Calculated properties

r²SCAN+rVV10 with HSE06 band edges run on BaPdS₂ in Cmcm, Pdᵢ center, in the growth that favours it most (remark: further charges may be stable) finished: formation energy with Fermi level in mid gap = 0.86 eV